According to r2SCAN+rVV10, a neutral Ni interstitial in BaIrNiAs2 [I-4m2] (25-atom cell, from the pure elements) has a formation enthalpy of 1.12 eV.
According to SevenNet-l3i5 (machine-learned potential), a neutral missing Zn atom in ZnTi₃N₂ [P6₃/mmc, hexagonal] (48-site supercell, all Δμ = 0 relative to the elemental phases) has a formation enthalpy of 2.09 eV.
At the r2SCAN level, a neutral missing Ti atom (site 4 of 4) in AlCuTi₂ [P3m1, trigonal] (32-atom host supercell) shows an average outward displacement of the defect's nearest neighbors of -0.095 angstrom and a maximum change in position of a host atom of 0.623 angstrom.
According to r2SCAN, an O-on-F substitution in PdSrF₆ [R3̄, rhombohedral] (1 out of 24) has a net spin magnetic moment per cell of 1 Bohr magnetons and a highest spin magnetic moment among all atomic sites of 0.722 Bohr magnetons.
According to LDA, AgAuZrHf [P4mm, tetragonal] has an electronic DOS in a window of about ±0.2 eV centered on the Fermi energy of 0.532 states/eV per atom and an average Fermi velocity of 4.698 10⁵ m/s.
According to r2SCAN+D3(BJ), AgCl₄ [C2/m, monoclinic] (remark: doubtful: two programs disagree under rev-vdW-DF2) has a unit-cell parameter b of 13.01 angstrom.
According to SCAN+rVV10, the (11-20) surface of SrPtWO6 [P312] (10.5 Å film) (remark: doubtful: a missing or small moment may come from starting with too little spin, or none) has an electron affinity (EA) of 5.58 eV.
At the HSE06 level, the ZnNi₂Mn (110) surface [Fm3̄m, cubic] (film thickness 4.0 Å) shows a net spin moment of 1.39 μ_B/atom.
At the LDA level, MoNbS₂Se₂ [C2/m, monoclinic] shows an electronic DOS in a window of about ±0.4 eV centered on the Fermi energy of 0.557 states/eV per atom.
At the PBEsol level, Ru₃SrBa₂O₉ [R3̄m, rhombohedral] shows an electronic DOS in a window of about ±0.4 eV centered on the Fermi energy of 0.588 states/eV per atom.
According to r2SCAN+SOC, ZnCsAs [C2/m, monoclinic] (remark: doubtful) has a hole conductivity effective mass (directional harmonic mean) of 0.345 m0.
According to mTASK, Ta substituting for Y in 2H-YCuO2 [P63/mmc] (25% Ta) has a net spin magnetic moment per cell of 0.000 Bohr magnetons and a highest spin magnetic moment among all atomic sites of 0.003 Bohr magnetons.
According to r2SCAN, the ordered W₀.₅Mo₀.₅Pd₂ (101) surface [P4/mmm, tetragonal] (film thickness 10.6 Å) has an electronic DOS in a window of about ±0.2 eV centered on the Fermi energy of 0.724 states/eV per atom.
According to PET-MAD-S 1.6 (machine-learned potential), Sn₂KSe₂S₂ [P1, triclinic] has a bulk elastic modulus of 18 GPa.
According to rev-vdW-DF2, a 2D slab of SnPb₅Se₆ [Amm2, orthorhombic] (2 layers thick) (remark: doubtful) has a hole conductivity effective mass (directional harmonic mean) of 0.228 m0.
At the rev-vdW-DF2 level, Sn₄Al₂O₁₁ [P1̄, triclinic] shows an atomic volume of 12.7 Å³ per atom.